Crystal & Symmetry & Functional & Calculated band gap [eV] \\
\hline
WMo3S4Se4 & Pm & PBE+D3(BJ) & 0.74 \\
ordered Sc0.875In0.125N & C2/m & DFT (PBE) & 0.39 \\
ordered Sr0.5Ca0.5Te & R-3m & HSE06@PBE & 2.23 \\
Cd2 Hf1 O6 Sn1 & R3 & WC & 1.46 \\